{"compound": "amorphous indium-zinc oxide (2:1 In:Zn)", "system": "Zn atom (with a share of the trapped electrons; neighbours O at 1.96, 1.98 and 2.07 Å; nearest metal In at 2.62 Å; 3.88 Å from the defect) at interstitial H (charge -1; as a hydroxyl; nearest metals Zn at 2.5 Å, In at 2.6 Å, In at 2.6 Å, Zn at 2.7 Å and In at 2.9 Å)", "method": "HSE06 on r2SCAN geometries", "remark": "such values missed their lab check; a learned potential made the glass; it may ionize in a larger cell; metals trap two of the electrons, and in HSE06 such forms are almost never as stable as charge +1; includes a lasting rearrangement of the glass; the sign means little, as η is near 1", "⁶⁷Zn quadrupolar coupling constant C_Q [MHz]": 15.7, "asymmetry η_Q of the quadrupole coupling tensor": 0.99}